B3N2As (space group C222) was studied in PBEsol (remark: without LO-TO splitting), where its top zone-centre optical mode equals 1042 1/cm.
Within PET-OMat-S+D3(BJ) (machine-learned potential), InNaP<sub>2</sub>Se<sub>3</sub>S<sub>3</sub> (space group P1) (remark: without LO-TO splitting) is found to have a top zone-centre optical mode of 547 1/cm.